First-principles data

| Crystal | Symmetry | System | Method | Result |
|---|---|---|---|---|
| cubic Ge$_7$Mg$_6$Ni$_{16}$ | Fm-3m | - | r2SCAN | CIELAB lightness L* 80; a* 3; CIELAB b* 12; C* value in CIELAB color space 12 |
| hexagonal La$_5$O$_{13}$Si$_3$ | P6$_3$/m | - | HSE06 | calculated minimum direct band gap 0.84 eV |
| trigonal AgCr$_2$FeO$_8$ | P-3m1 | - | r2SCAN+U | magnetic polarization J 0.36 T |
| tetragonal HfZn$_4$Zr$_3$ | P4/mmm | - | r2SCAN | ΔE$_f$ -0.30 eV per atom |
| orthorhombic CuMg$_2$Zn$_2$ | Cmc2$_1$ | - | r2SCAN | K$_0$ 68 GPa |
| rhombohedral Co$_6$Nb$_2$Ta$_5$ | R-3m | - | r2SCAN | size of the Co NMR quadrupolar coupling C$_Q$ 14.1 MHz; highest-frequency Co NQR line 2.77 MHz |
| Mg3Pd2Pt | P-3m1 | - | r2SCAN | Drude plasma frequency 6.06 eV; √⟨v_F²⟩ 7.87 ×10⁵ m/s; figure of merit ρ$_{0λ}$ 11.4 ×10⁻¹⁶ Ω m²; minimum unscreened plasma frequency 6.00 eV; ω$_p$,max 6.09 eV; resistivity × MFP along the best axis 11.2 ×10⁻¹⁶ Ω m² |
| orthorhombic IrLaMgZn$_2$ | Imm2 | - | r2SCAN | calculated energy gap including spin-orbit interaction 0.00 eV |
| KFeF4 | Cmcm | - | r2SCAN+U | C44 25.4 GPa; C55 25.7 GPa; C66 11.1 GPa |
| tetragonal Dy$_9$O$_5$Sb$_5$ | P4/n | 121Sb Mössbauer parameters | r2SCAN | mean isomer shift δ with respect to InSb 1.70 mm/s |
| Ac3Ga5SnO14 | P321 | 119Sn Mössbauer spectrum | r2SCAN | δ(Sn) relative to CaSnO$_3$ or SnO$_2$ 0.10 mm/s; Sn Mössbauer ΔE$_Q$ 0.34 mm/s; tin electric field gradient (V$_{zz}$) -4.07 ×10²¹ V/m²; Sn quadrupolar asymmetry parameter η$_Q$ 0.00 |
| orthorhombic CGaSbY$_4$ | Cmcm | - | r2SCAN | cell volume per atom 25.1 Å3/atom |
| orthorhombic Cu$_3$GaNi | Cmcm | - | r2SCAN | CIELAB lightness L* 82; a* 0.00; CIELAB b* 3; C* value in CIELAB color space 3 |
| tetragonal Ge$_2$NbTiY$_2$ | P-4m2 | - | r2SCAN | Ge 4s orbital occupancy per atom 1.3; barycentre of the filled part of the Ge 4s band referenced to the Fermi energy -8.57 eV; Ge 4p orbital occupancy per atom 3.2; barycentre of the filled part of the Ge 4p band referenced to the Fermi energy -2.38 eV |
| Na3Pb2NbS6 | C2/m | - | HSE06 | calculated minimum direct band gap 1.18 eV; calculated energy gap including spin-orbit interaction 1.08 eV; calculated direct band gap with SOC 1.12 eV |
| orthorhombic CuGaZn$_3$ | Cmcm | - | r2SCAN | Cu 3d orbital occupancy per atom 9.8; barycentre of the filled part of the Cu 3d band referenced to the Fermi energy -3.63 eV; Zn 3d orbital occupancy per atom 10; barycentre of the filled part of the Zn 3d band referenced to the Fermi energy -7.99 eV; Ga 4s orbital occupancy per atom 1.6; barycentre of the filled part of the Ga 4s band referenced to the Fermi energy -6.88 eV |
| tetragonal Ge$_4$Ir$_3$NiSr$_2$ | P-4m2 | - | r2SCAN | mean Sr Bader volume 17.0 Å³; mean Ni Bader volume 14.9 Å³; mean Ir Bader volume 23.9 Å³; mean Ge Bader volume 16.3 Å³ |
| monoclinic C$_8$H$_{20}$N$_2$O$_9$ | C2/c | - | r2SCAN+rVV10 | nitrogen electric field gradient (V$_{zz}$) 2.51 ×10²¹ V/m²; N quadrupolar asymmetry parameter η$_Q$ 0.34; size of the N NMR quadrupolar coupling C$_Q$ 1.24 MHz; highest-frequency N NQR line 1.04 MHz |
| tetragonal CoSi$_3$Th | I4mm | - | r2SCAN | size of the Co NMR quadrupolar coupling C$_Q$ 11.0 MHz; highest-frequency Co NQR line 2.35 MHz |
| monoclinic IrLa$_2$Sn$_2$ | C2/m | - | r2SCAN | CIELAB lightness L* 73; a* -1; CIELAB b* 0.00; C* value in CIELAB color space 1 |
| cubic AgAlCuY | F-43m | - | r2SCAN | Drude plasma frequency 5.00 eV; √⟨v_F²⟩ 7.17 ×10⁵ m/s; figure of merit ρ$_{0λ}$ 14.6 ×10⁻¹⁶ Ω m² |
| hexagonal MnSc$_2$Si$_3$ | P6$_3$/mmc | - | r2SCAN | CIELAB lightness L* 76; a* -4; CIELAB b* 2; C* value in CIELAB color space 4 |
| cubic CuFeO$_6$Sr$_2$ | Fm-3m | - | r2SCAN+U | NN Fe–O separation 1.88 Å; NN Cu–O separation 1.95 Å; NN Sr–O separation 2.71 Å |
| Y3CoAl3Ge2 | P-62m | - | r2SCAN | Y 4d orbital occupancy per atom 2.2; barycentre of the filled part of the Y 4d band referenced to the Fermi energy -2.65 eV; Co 3d orbital occupancy per atom 8.0; barycentre of the filled part of the Co 3d band referenced to the Fermi energy -1.74 eV; Al 3p orbital occupancy per atom 2.2; barycentre of the filled part of the Al 3p band referenced to the Fermi energy -3.45 eV |